monoclinic CaCdMgTe3 in Cc, No. 9 was studied in r2SCAN+rVV10, where its net spin moment equals 0.0 μ_B/atom.
Within r2SCAN, Cu in dilute solid solution in hexagonal C7Ti3W4 in P6_3/mmc, No. 194 is found to have an E_sol(Cu) of 4.20 eV, a copper solution energy E_sol at saturation of 4.20 eV, a misfit volume of Cu of -0.2 Å^3 and a ΔH_sol(saturation) − ΔH_sol(elemental reference) of 0.00 eV.
Within RPA, on RPBE's structures, the orthorhombic AsInNi3 (100) surface in Pbcm, No. 57 is found to have a CO adsorption energy (RPA) of -1.04 eV.
the tetragonal CuI2Li (114) surface in I-42d, No. 122 was studied in r2SCAN+rVV10, where its surface energy γ equals 0.3 J/m2.
Within r2SCAN, tetragonal Co4Fe5 in I4/mmm, No. 139 is found to have an elastic shear modulus of 110 GPa and a Young modulus of 279 GPa.
Within r2SCAN+rVV10, CuAu-ordered InAlAs2 in P-4m2 is found to have a heat of formation of -0.5 eV atom⁻¹.
Within r2SCAN, the trigonal GaLa6Te5 (01-14) surface in P-3m1, No. 164 is found to have a r²SCAN adsorption energy E_ads of molecularly adsorbed H2 of -0.16 eV.
the orthorhombic N3TiW (011) surface in Cmcm, No. 63 was studied in r2SCAN, where its surface energy γ equals 1.2 J/m2.
Within r2SCAN, triclinic Gd16O39Si8 in P1, No. 1 (remark: the magnetic order is undecided) is found to have a site magnetic moment (max.) of 6.88 μB, a μ_0M_s of 0.00 T and an energy change from FM to the most stable non-FM ordering of -2 meV per magnetic atom.
Within PBEsol, Al5GeP4 in I-4m2 is found to have a K0 of 79 GPa.
Within r2SCAN, trigonal CsOsS2Sc2 in P-3m1, No. 164 is found to have a density ρ of 5.84 g/cm3, a cohesive energy of 4.85 eV atom⁻¹ and a DOS(EF) of 0.138 per eV per atom.
Y2Sc2O4(OH)2Se in Cmmm was studied in vdW-DF-cx, where its net spin moment equals 0.0 μ_B/atom.
monoclinic CuMgTe3Zn in C2/m, No. 12 was studied in r2SCAN+rVV10, where its net spin moment equals 0.0 μ_B/atom.
tetragonal Cs2NaSeSi in P-42m, No. 111 was studied in r2SCAN+rVV10, where its heat of formation equals -0.8 eV atom⁻¹.
Within r2SCAN, orthorhombic AlPtTi in Pnma, No. 62 (nonmagnetic calculation) is found to have a density ρ of 9.37 g/cm3, a cohesive energy of 5.61 eV atom⁻¹ and a DOS(EF) of 0.758 per eV per atom.
KCa2Ni2Os4P6 in I4/mmm was studied in r2SCAN, where its density ρ equals 7.71 g/cm3, its E_hull (compound itself excluded from the hull) equals 9 meV atom⁻¹, its cohesive energy equals 5.19 eV atom⁻¹ and its DOS(EF) equals 0.36 per eV per atom.
Within PBEsol, cubic Au3Lu3Sb4 in I-43d, No. 220 is found to have a mean atomic volume of 23 Å³/atom.
Within r2SCAN, the tetragonal AlW3 (001) surface in P4/nmm, No. 129 (remark: on (001), nearest to Al) is found to have a r2SCAN E_act for H2O_ads dissociation of 0.55 eV and an ETS(H2O dissociation, r²SCAN) of -0.06 eV.
tetragonal BaN4SrTiZr in P4mm, No. 99 was studied in HSE06, where its theoretical minimum direct band gap equals 2.05 eV and its theoretical electronic band gap Eg with SOC included equals 2.01 eV.
Within r2SCAN, trigonal Bi6CsHf15N12 in P-31m, No. 162 is found to have a K0 of 75 GPa.
the rhombohedral B3HgSc2 (0001) surface in R-3m, No. 166 was studied in r2SCAN, where its surface energy γ equals 0.7 J/m2.
Rb3Mg3H2Br7 in Cmcm was studied in HSE06, where its theoretical E_gap equals 5.2 eV.
Within r2SCAN, ZrTaC2 in R-3m is found to have an elastic shear modulus of 209 GPa and a Young modulus of 503 GPa.
Within r2SCAN, monoclinic HfO6Zr2 in P2_1/c, No. 14 is found to have a mean atomic volume of 12 Å³/atom.